Q: What does RPBE//rev-vdW-DF2 give for the reaction CH3CHCHC* → CH2CHCHC* + H* on Si/Ti-terminated C54-TiSi2(131) (axes a < b < c)?
A: The activation barrier from the adsorbed reactant is 0.65 eV.

Q: What does DFT-HSE06 give for a magnesium dopant on a boron site paired with a carbon dopant on a nitrogen site in c-BN (charge -1, spin 1/2, about C3v symmetry, nucleus: N with 3 B at 1.50 Å and 1 Mg at 1.83 Å, 3.04 Å from the atom with the most spin, mean of 3 alike)?
A: The isotropic ¹⁴N hyperfine coupling a is 2.10 MHz, the axial ¹⁴N hyperfine coupling b (A∥ = a + 2b) is 0.92 MHz, the quadrupole coupling eQVzz/h of ¹⁴N is -3.39 MHz, the field-gradient asymmetry η is 0.01, the net spin on the atom (in its Voronoi cell) is 0.012 electrons and the net s spin on the atom (in its PAW sphere) is 0.001 electrons.

Q: What does ωB97X-D3(BJ) give for the reactant complex of the gas-phase ligand exchange GaH(C2H5)2 + AlH3 → GaH2(C2H5) + AlH2(C2H5) (singlet)?
A: The Al-C distance (bond that the reaction forms) is 3.84 Å and the Al-C Mayer bond order (bond that the reaction forms) is 0.00.

Task: estimate the PBEsol on r2SCAN geometries result for Bi migration by the vacancy mechanism in Mo2C (Pbcn) (on Mo's site, paired with a vacancy of Mo, axes a < c < b) (remark: not checked against measurements; activation energies built on it missed their lab check).
Answer: migration barrier (along [001]) 4.90 eV, upper bound on the migration barrier (in all three dimensions) 5.09 eV and top of the highest hop in which the guest moves (above the lowest guest-vacancy pair) 4.53 eV

Task: estimate the DFT-HSE06 result for a zirconium dopant on a magnesium site in cubic ordered Mg0.25Zn0.75Se (P-43m) (an ordered alloy, with the pure elements as reservoirs) (remark: a hybrid suits this metal reservoir poorly; not checked against measurements).
Answer: formation energy with Fermi level in mid gap 0.89 eV, most stable charge with Fermi level in mid gap 2 e, formation energy with Fermi level at valence band top (charge +2) -1.75 eV, formation energy with Fermi level at valence band top (charge +1) -0.27 eV and formation energy with Fermi level at valence band top (charge 0) 2.15 eV

Task: estimate the DD-r2SCAN result for a magnesium dopant on a zirconium site in monoclinic ZrO2 (P2_1/c) (net spin 1 μB at charge +1 and 0 μB at charge 0) (remark: the same atoms are lower as another defect; the host itself traps this carrier about as well).
Answer: transition level above valence band (+1/0) 1.13 eV and transition level below conduction band (+1/0) 4.88 eV

Q: What does HSE06 on r2SCAN geometries give for an In atom (with a share of the trapped electrons; neighbours O at 2.04, 2.19 and 2.51 Å; nearest metal In at 2.88 Å; 2.97 Å from the defect) at an O vacancy holding one H (charge -1; as H on metal; the missing O was bonded to 3 In; nearest metals In at 1.8 Å, In at 2.0 Å, In at 3.0 Å, In at 3.5 Å and Zn at 3.5 Å) in amorphous In-Zn mixed oxide with a molar In-to-Zn ratio of 2:1 (remark: such values missed their lab check, which had only other elements; a learned potential made the glass; it may ionize in a larger cell; metals trap two of the electrons, and in HSE06 such forms are almost never as stable as charge +1; includes a lasting rearrangement of the glass)?
A: The quadrupole coupling C_Q of ¹¹⁵In is -522 MHz and the field-gradient asymmetry η is 0.79.

Q: What does r2SCAN on r2SCAN+rVV10 geometries give for one H2O molecule in amorphous TiSi2O6 (at one cell's lowest site, centred 2.14 Å from the nearest atom of the undisturbed glass, closest contact O to Ti 2.24 Å) (remark: not checked against measurements; a learned potential made the glass; bonds of the glass change)?
A: The solution energy (from the free gas, negative if bound) is -0.66 eV.

Q: What does DD-RSH-CAM give for potassium at an interstitial site in α-CaF2 (remark: this charge state isn't settled)?
A: The distance from the K atom to its nearest neighbour, F (charge +1) is 2.40 Å.

Task: estimate the DFT-r2SCAN result for a Ga atom (neighbours O at 1.87, 1.91, 1.94 and 1.96 Å; H at 1.82 Å; nearest metal Zn at 3.11 Å; 1.82 Å from the defect) at interstitial H (charge -1; as H on metal; nearest metals Ga at 1.8 Å, In at 2.1 Å, Ga at 2.5 Å, Zn at 2.6 Å and Ga at 2.6 Å) in amorphous InGaZnO_x (In/Ga/Zn molar ratio 1/3/2) (remark: not checked against measurements; a learned potential made the glass; usually not the lowest form at this charge; without the cell's charged background, about 0.2 eV higher per unit of positive charge; with the core hole its sign may differ).
Answer: initial-state Ga 1s binding-energy shift (relative to its element's mean in the defect-free film) -0.46 eV and initial-state Ga 1s binding-energy shift (relative to the same atom without the defect) -0.38 eV

Task: estimate the r2SCAN ΔSCF on r2SCAN+rVV10 geometries result for a C atom (bonded to O and Co, and to Si of the surface) of intact adsorbed dicobalt hexacarbonyl tert-butylacetylene on bare NiSi(010), in the setting Pnma, whose b is the shortest axis (coverage 0.44 per nm²) (remark: its lab check passed, but had no case like this; the thin slab distorts; the surface is metastable, as it has a lower form; partly dissociated, with a bond stretched by over 18%; a bond of the surface opens).
Answer: core-level C 1s binding energy (from the Fermi level, calibrated to one measured line) 285.24 eV

Q: What does TASK on r2SCAN geometries give for AlP (F-43m) at a substitutional Mg doping level of 7.6×10²⁰ cm⁻³ (Al-site dopant fraction x = 3.12%) (periodic array of neutral dopants, at the undoped r2SCAN lattice, no spin-orbit coupling) (remark: not checked against measurements)?
A: The Fermi level below the valence band edge (undoped host with as many holes in jellium) is 0.132 eV.

Q: What does DFT-r2SCAN give for a Si dangling bond (backed by three N) near the interface of Si3N4 on GaN(1-100) (4.5 Å into the amorphous Si3N4 from interface 1, total charge 0, reaction: Si• + H2 → Si-H + H) (remark: one path at one site in one model; the released atom ends up bonded, not free; not checked against measurements)?
A: The energy of the initial state relative to the neutral dangling bond alone and H2 in the gas is 0.53 eV and the energy of the transition state relative to the neutral dangling bond alone and H2 in the gas is 0.98 eV.

Task: estimate the HSEsol result for a magnesium dopant on an aluminum site paired with a hafnium dopant on an aluminum site in theta-Al2O3 (in its lowest form at each charge) (remark: the supercell may bias an open shell's anisotropy; not checked against measurements).
Answer: lowest principal value of the elastic dipole (positive if it expands the crystal) (charge -1, Fermi level at the valence band top) 16.1 eV, middle principal value of the elastic dipole (positive if it expands the crystal) (charge -1, Fermi level at the valence band top) 20.9 eV and highest principal value of the elastic dipole (positive if it expands the crystal) (charge -1, Fermi level at the valence band top) 27.1 eV

Q: What does PBE0-D3(BJ)//ωB97X-D3(BJ) give for the gas-phase protolysis Ti(CH3)2Cp2 + HCOOH → Ti(HCOO)(CH3)Cp2 + CH4 (remark: the same calculation in ωB97M-V missed its lab check on activation energies)?
A: The activation enthalpy at 298 K (from separated reactants, singlet path) is 22.5 kJ/mol.

Q: What does DFT (LDA) give for Na+In co-substituted ZnO in the zinc blende structure (cation site fractions: Na 16.7%, In 16.7%) (stress-free, one quasi-random Zn32Na8In8O48 cell) (remark: not checked against measurements)?
A: The energy relative to the wurtzite phase is 5.1 meV per formula unit.

Task: estimate the r2SCAN-D4/SMD//B3LYP-D4 result for the aqueous cleavage of the Si-O bond of Si(OH)F2-OH by F⁻ with NH4⁺ (3 further explicit waters, etchant at 1 mol/L, its parts already together, associative path) (remark: this method missed its lab check; in ωB97M-V/SMD it lies below a neighboring minimum, so is no barrier from that side).
Answer: Gibbs energy of the second transition state relative to the separated reactants (2 H transfers, 25 °C) 16.2 kJ/mol

Q: What does r2SCAN+rVV10 give for In_3 cluster on the clean NiAl(110) surface (lowest heaped or upright form)?
A: The shortest In-In distance within the cluster is 3.04 Å, the shortest distance to a surface Ni atom is 2.55 Å, the net Bader charge on the cluster is 0.49 e, the net Hirshfeld spin moment on the cluster is 0.0 μB and the adhesion energy against the free cluster frozen in this shape (positive if bound) is 4.98 eV.

Task: estimate the PBEsol on rescaled r2SCAN geometries result for a free-standing 0.93 nm diameter [010] nanowire of Ru2Si (Pnma) (21 atoms per repeat, as Ru14Si7) (remark: functionals differ widely on its moments).
Answer: density of states at the Fermi level 0.758 states/(eV atom)

Q: What does harmonic transition-state theory on rev-vdW-DF2 give for the reaction Ta(CH3)2(NH3)Cl2* → Ta(CH3)2(NH2)Cl2* + H* on N-terminated ε-TaN(10-11) (remark: this method missed its lab check on barriers; a bond is so stretched that an adsorbate may be little more than its pieces; further bonds break past the saddle)?
A: The log10 of the backward rate constant in s⁻¹ (300 °C, per site at unit coverages) is -5.7.

Q: What does DFT-HSE06 give for Vac_Sc-mediated Ge_Sc diffusion in cubic Sc2O3 (path: the lowest for long-range travel, charge -2) (remark: a rival form or path lies close; not checked against measurements)?
A: The migration volume (positive if pressure raises the barrier) is -2.6 Å³, the slope of the migration barrier with tensile biaxial strain in the (001) plane (minimum over orientations) is -114 meV/%, the slope of the migration barrier with tensile biaxial strain in the (001) plane (maximum over orientations) is 154 meV/%, the slope of the migration barrier with tensile strain under uniaxial stress along [110] (minimum over orientations) is -103 meV/% and the slope of the migration barrier with tensile strain under uniaxial stress along [110] (maximum over orientations) is 103 meV/%.

Task: estimate the r2SCAN+rVV10 result for the reaction Ge-Se + HF → Ge-F + H-Se of one molecule with one Ge-Se bond in amorphous GeSe (at one 2.37 Å bond picked as typical, with the attacked Ge bonded to 2 Se and 2 Ge, and the leaving Se to 2 Ge at an angle of 107° to the bond) (remark: barely checked against measurements; a learned potential made the glass; probably about 0.2 eV too low, to judge by coupled cluster on molecules).
Answer: transition-state energy (relative to the free gas and the empty glass) 1.06 eV

Q: What does optB88-vdW//rev-vdW-DF2 give for the conversion of surface-bound CH3CH2OH to surface-bound CH2CH2OH and one H adatom on Mo(110) with acac preadsorbed at an areal density of 2.3 nm⁻² (1.75 nm² cell, acac: acetylacetonate) (remark: the same calculation in rev-vdW-DF2 missed its lab check on clean surfaces' barriers; the layer has a lower arrangement that the search missed)?
A: The activation barrier from the adsorbed reactant is 0.84 eV and the reverse activation barrier from the separately adsorbed products is 0.82 eV.

Task: estimate the DFT-r2SCAN result for In2O3 (Ia-3) doped with silicon to 4.8×10²⁰ cm⁻³ (1.56% of the indium sites) (periodic array of neutral dopants, site beside 6 O, at the undoped r2SCAN lattice, site symmetry -3) (remark: the same calculation in HSE06 missed its lab check; another form is close in energy, and other methods may prefer it).
Answer: change from spin-orbit coupling in the optical effective mass (undoped host with as many electrons in rigid bands) 0.0 %

Q: What does DFT-r2SCAN give for P on N's site next to interstitial Ga in wurtzite GaN (P63mc) (net spin 0 μB at charge +3 and 1 μB at charge +2, in a metastable form at charge +2) (remark: one charge is never the lowest (negative U); from an extrapolated curve; such barriers missed their lab check, and real ones can be far lower)?
A: The classical capture barrier from the configuration-coordinate curves (electron capture at charge +3) is 0.03 eV, the Marcus capture barrier (electron capture at charge +3) is 0.01 eV and the Marcus capture barrier (hole capture at charge +2) is 0.44 eV.

Task: estimate the binary-encounter-Bethe (BEB) theory on G0W0 levels//ωB97X-D3(BJ) result for gaseous ZrMeCl3 (name: trichloro(methyl)zirconium) (remark: not checked against measurements).
Answer: total electron-impact ionization cross section at 100 eV 16.9 Å², total electron-impact ionization cross section at 200 eV 13.1 Å², total electron-impact ionization cross section at 500 eV 7.54 Å² and total electron-impact ionization cross section at 1000 eV 4.53 Å²

Q: What does ωB97M-V/SMD//B3LYP-D4 give for the second intermediate in the aqueous cleavage of the Si-Si bond of Si(OH)3-Si(SiH3)2GeH3 (a cluster model of SiGe) by HF2⁻ (3 further explicit waters, etchant at 1 mol/L, associative path; at this point: with the bond broken and a new group on the center)?
A: The intrinsic atomic orbital charge on the central Si is 1.99 e, the intrinsic atomic orbital charge on the leaving Si is -0.51 e and the Si-F Wiberg bond order (new bond) is 0.62.

Q: What does HSE06-D3(BJ)//r2SCAN+rVV10 give for the etch step (*O)3Si(OH) + HF(g) + NH3(g) → (*O)2SiF(OH) + *OH + NH3(g) (HF breaking the Si-O back bond, with NH3 as the proton's relay) on amorphous SiO2 with an OH coverage of 4.1 nm⁻² (at a site where one Si atom starts bonded to O at 1.59, O at 1.61, O at 1.64, O at 1.65 Å, 1.45 nm² cell) (remark: not checked against measurements; one patch of a glass that a learned potential made; one site of one small amorphous model; the surface is metastable, as it has a lower form)?
A: The reaction energy (from the separated reactants to the separated products) is -1.23 eV, the reaction energy (from the separated reactants to the separated products, at the best site found) is -1.36 eV, the reaction energy (from the separated reactants to the adsorbed products, before desorption) is -2.11 eV and the desorption energy of the gaseous product is 0.88 eV.

Q: What does RPBE//rev-vdW-DF2 give for dissociation of adsorbed CH3NH2 into adsorbed CH3 and NH2 on the Al-terminated (110) surface of D0₂₃ ZrAl3?
A: The activation barrier from the adsorbed reactant is 1.67 eV and the energy of the transition state relative to the gas-phase reactant is 0.99 eV.

Q: What does RPBE//rev-vdW-DF2 give for adsorbed Si3H8 reacting with adsorbed Cl to give adsorbed SiH3SiH2SiH2 plus adsorbed HCl on the Si-terminated (10-12) surface of TaSi2 precovered with 7.9 Cl per nm² (1.53 nm² cell) (remark: the surface itself rearranges; the layer rearranges into a lower form than its reference; an adsorbed state may be short-lived; it may split as it lands; the layer has a lower arrangement that the search missed; the barrier may be too high, as the path starts above the reactants' lowest state; the layer rearranges into a higher form than its reference, and a lower one may exist; may include a further rebuilding of the surface)?
A: The activation barrier from the separately adsorbed reactants is 2.75 eV.

Q: What does DFT-HSE06 give for As on Ga's site in beta-Ga2O3 (C2/m) (charge +1, spin 1/2, on the Ga site with 4 O at a mean 1.84 Å, about Cs symmetry, nucleus: Ga with 6 O at 1.91 to 2.10 Å, 3.52 Å from the atom with the most spin, mean of 2 alike) (remark: this charge is never the stable one; the isotropic part lacks core polarization)?
A: The principal ⁶⁹Ga hyperfine value (smallest in size) is 23.0 MHz, the principal ⁶⁹Ga hyperfine value (middle in size) is 23.1 MHz and the principal ⁶⁹Ga hyperfine value (largest in size) is 30.4 MHz.

Q: What does RPBE on r2SCAN geometries give for chromium interstitial migration in tetragonal Ti2CN (I4_1/amd) (an ordered alloy) (remark: not checked against measurements)?
A: The migration barrier (along [100]) is 0.51 eV, the migration barrier (in all three dimensions) is 0.99 eV and the solution energy at the highest saddle (against bulk Cr) is 7.27 eV.